DFT results

Compound & Space group & System & Functional & Remark & Result & lab value \\
\hline
Lu4CS2 & Cmmm & - & r2SCAN & - & density of states within about 0.2 eV of the Fermi level 0.365 states/eV per atom & - \\
Cu2HgSiSeTe3 & Cm & -1.2% uniaxial strain along [100] & HSE06 & - & computed smallest direct gap 0.862 eV; energy relative to the unstrained cell 0.875 meV/atom; uniaxial stress, positive in tension -0.751 GPa & - \\
monoclinic CsRb$_{5}$Au$_{2}$Br$_{4}$ & C2/m & under biaxial strain of -0.5% in the (001) plane & r²SCAN+D4 & without LO-TO splitting & highest zone-center phonon 94 cm-1 & - \\
chalcopyrite cadmium silicon phosphide & - & under 0.5 GPa pressure & GW (G0W0@HSE06) & - & computed smallest direct gap 2.036 eV & CdSiP2 (chalcopyrite, I-42d) at ambient pressure: smallest direct gap 2.71 eV (90 K, thermoreflectance) \\